Computed values

* YAuGe (space group P63mc), (11-20) surface, 4.5 Å film: PET-OMAD-S (machine-learned potential) surface energy per unit area 1.3 J/m2
* tetragonal CoNi₂Si₆ (space group I4/mmm, no. 139): PET-OMAD-S (machine-learned potential) volume 13 Å³ per atom
* trigonal YLuO₃ (space group P3m1, no. 156): DFT (r2SCAN) directional harmonic mean hole mass ⟨1/mh*⟩⁻¹ 0.940 mₑ
* tetragonal γ-LiAlO₂, (0 0 1) face, 4.7 Å slab: HSE06@PBE ionisation energy 7.4 eV